r²SCAN, against HSE06's band edges gives palladium at the silicon position in Cu$_{2}$ZnSiTe$_{2}$S$_{2}$ in C2 a position of the defect's donor level below E$_{CBM}$ of 1.22 eV.
r²SCAN predicts that the (101) surface of layered perovskite Sr2MoO4 in I4/mmm has a work function φ of 2.60 eV.
r²SCAN+rVV10 predicts that Sc5C in R-3m (remark: the magnetic order is undecided) has a largest local moment of 0.66 μB, a magnetization of 0.21 T, a magnitude of the spin polarisation of the Fermi-level density of states of 6 % and a ferromagnetic stabilization energy relative to the lowest competing magnetic order of 2 meV per magnetic atom.
r²SCAN gives Mg$_{2}$SnSiN$_{4}$ in I$\bar{4}$2m a net spin moment of 0.00 μB/atom.
r²SCAN gives ZrPd$_{2}$Cu in Pmmn a bulk modulus K of 169 GPa.
r²SCAN gives the (11$\bar{2}$0) facet of Cu$_{2}$ZrSn in P6$_{3}$/mmc a r2SCAN-calculated adsorption energy E$_{ads}$ for H$_{2}$O of -1.13 eV, a r2SCAN-calculated adsorption energy E$_{ads}$ for NH$_{3}$ of -1.44 eV and a r²SCAN relative adsorption energy ΔΔE_ads(H$_{2}$O − NH$_{3}$) of 0.303 eV.
r²SCAN gives Sr$_{5}$Ti$_{5}$O$_{13}$ in P$\bar{1}$ a bulk modulus K of 140 GPa.
r²SCAN+rVV10 predicts that AgHg$_{2}$InTe$_{4}$ in I$\bar{4}$2m has a crystallographic density D$_{x}$ of 6.91 g/cm3, an energy above the convex hull of competing phases of 1 meV per atom and a cohesion energy of 2.41 eV atom⁻¹.